Within PBEsol, the solute Pt on the (111) surface of Cu (Fm-3m) (unreconstructed, with the A step (close-packed, with a square microfacet), on the vicinal (557) surface with terraces 12.4 Å wide, one Pt per 7.6 Å of step, with Pt attached to the step as an adatom) is found to have a height above the unrelaxed step edge of -0.09 Å, an offset from the unrelaxed step edge towards the lower terrace of 2.06 Å and a shortest Pt-Cu distance of 2.46 Å.